Calculated properties

[ωB97M-V//ωB97X-D3(BJ)] product complex of the gas-phase ligand exchange Ir(acac)(cod) + AlCl3 → Ir(cod)Cl + Al(acac)Cl2, singlet; acac: acetylacetonate, cod: 1,5-cyclooctadiene (remark: not checked against measurements): 298 K enthalpy referenced to the isolated reactants = -185.1 kJ mol⁻¹
[ωB97M-V//ωB97X-D3(BJ)] gas-phase TiH2I2···BH3 adduct formed prior to ligand exchange to TiH3I and BH2I, singlet (remark: not checked against measurements): 298 K enthalpy referenced to the isolated reactants = -219.3 kJ mol⁻¹
[PBE0-D3(BJ)//ωB97X-D3(BJ)] product complex of the gas-phase ligand exchange Ir(EtCp)(CO)2 + Al(CH3)3 → Ir(CH3)(CO)2 + Al(EtCp)(CH3)2, singlet (remark: not checked against measurements): 298 K enthalpy referenced to the isolated reactants = -13.5 kJ mol⁻¹
[PW6B95-D3(BJ)//ωB97X-D3(BJ)] reactant complex of the gas-phase reaction Hf(CH3)2Cp2 + Si(OH)3(Si(OH)3) → Hf(Si(OH)3)(CH3)2Cp + Si(OH)3(cyclo[CHCHCHCHCH]), singlet; second reactant: a molecular model of an oxygen vacancy, which is an Si-Si bond; surface modeled: silica (remark: not checked against measurements): 298 K enthalpy referenced to the isolated reactants = -29.2 kJ mol⁻¹
[ωB97M-V//ωB97X-D3(BJ)] reactant complex for gas-phase abstraction from Ga(C2H5)3 by CH3 to give Ga(CH3CH)(C2H5)2 and CH4, doublet (remark: not checked against measurements): 298 K enthalpy referenced to the isolated reactants = -21.6 kJ mol⁻¹
[r2SCAN-D4//ωB97X-D3(BJ)] product-side complex along the gas-phase abstraction path from Ti(CH3)Cl3 + CH3 to Ti(CH3)Cl2 + CH3Cl, doublet (remark: not checked against measurements): 298 K enthalpy referenced to the isolated reactants = 50.7 kJ mol⁻¹
[ωB97M-V//ωB97X-D3(BJ)] the reactant complex of the gas-phase ligand exchange TaH3Cp2 + Al(CH3)3 → TaH3(CH3)Cp + Al(CH3)2Cp, singlet (remark: not checked against measurements): 298 K enthalpy referenced to the isolated reactants = -71.3 kJ mol⁻¹
[r2SCAN-D4//ωB97X-D3(BJ)] product complex of the gas-phase silylation Co(acac)2 + Si2H6 → Co(SiH3)(acac) + SiH3OC(CH3)(CHC(CH3)(O)), quartet; acac: acetylacetonate (remark: not checked against measurements): 298 K enthalpy referenced to the isolated reactants = 47.0 kJ mol⁻¹
[r2SCAN-D4//ωB97X-D3(BJ)] entrance-channel complex of the gas-phase MoBr4 + H2O2 → Mo(OOH)Br3 + HBr protolysis, triplet (remark: not checked against measurements): 298 K enthalpy referenced to the isolated reactants = -53.7 kJ mol⁻¹
[PW6B95-D3(BJ)//ωB97X-D3(BJ)] the product complex of the gas-phase protolysis Cu(P(CH3)3)Cp + HCOOH → Cu(P(CH3)3)(HCOO) + CpH, singlet (remark: not checked against measurements): 298 K enthalpy referenced to the isolated reactants = -37.9 kJ mol⁻¹
[ωB97M-V//ωB97X-D3(BJ) (ωB97X-V for some structures)] complex of WH2Br3 with AlH2Br formed when WHBr4 and AlH3 exchange ligands in the gas phase, doublet (remark: not checked against measurements; strong spin-orbit coupling is left out): 298 K enthalpy referenced to the isolated reactants = -226.4 kJ mol⁻¹
[PBE0-D3(BJ)//ωB97X-D3(BJ)] product complex (PC) for RhCl(CO)2 + HBr → RhBr(CO)2 + HCl (protolysis, gas phase), singlet (remark: not checked against measurements): 298 K enthalpy referenced to the isolated reactants = -96.9 kJ mol⁻¹
[ωB97M-V//ωB97X-D3(BJ)] the product complex of the gas-phase silylation Co(EtCp)2 + SiH4 → Co(EtCp)(SiH3) + EtCpH, doublet; EtCpH: 1-ethylcyclopentadiene (remark: not checked against measurements): 298 K enthalpy referenced to the isolated reactants = 52.2 kJ mol⁻¹
[PBE0-D3(BJ)//ωB97X-D3(BJ)] the reactant complex of the gas-phase protolysis CoCl2 + H2O2 → Co(OOH)Cl + HCl, quartet (remark: not checked against measurements): 298 K enthalpy referenced to the isolated reactants = -73.5 kJ mol⁻¹
[r2SCAN-D4//ωB97X-D3(BJ)] reactant complex of the gas-phase abstraction Ni(dmap)2 + CH3 → Ni(CH3N(CH3)CH2C(CH3)O)(dmap) + CH4, doublet; dmap: 1-dimethylamino-2-propoxide (remark: not checked against measurements): 298 K enthalpy referenced to the isolated reactants = -69.2 kJ mol⁻¹
[r2SCAN-D4//ωB97X-D3(BJ)] entrance-channel complex of the gas-phase Al(C2H5)2F + HF → Al(C2H5)F2 + C2H6 protolysis, singlet (remark: not checked against measurements): 298 K enthalpy referenced to the isolated reactants = -54.8 kJ mol⁻¹